Simulation summary

PBE run on tetragonal Co2 Mg2 Ni1 Se5 (space group No. 115), transition: Néel finished: energy cost of spin disorder = 38 meV per spin, retention of local moment size upon spin disordering = 100 %, pressure change on spin disordering = 0.0 GPa